Calculated properties

- MgCdZn2O4 (Pm), +2% biaxial strain in the (100) plane: GGA-PBE longest Zn bond length in the first coordination shell 2.032 angstrom, ε⊥ (normal to the (100) plane) -3.192 %
- antiperovskite Mn3AlC, same cell size and shape as Mn3ZnC: PW91 DOS within ~0.2 eV of EF 0.902 states/eV per atom, spin polarisation in the vicinity of the Fermi level -39.66 %, largest single-site spin moment (m_max) 1.418 μ_B [experiment: unstrained Mn3AlC (perovskite type, Pm-3m): ordered moment = 1.25 μB (for Mn)]
- V7Ru6P8 (P6/m): GGA-PBE net magnetic moment μ 0.05 μB/atom
- CdZn2Se3 (P3m1): r²SCAN elastic constant C33 111.8 GPa, elastic constant C44 19.97 GPa, Voigt-Reuss-Hill Poisson ratio ν_VRH 0.326, polycrystalline longitudinal sound velocity 4.098 km/s, polycrystalline transverse sound velocity 2.083 km/s, θD from elastic constants 239.2 K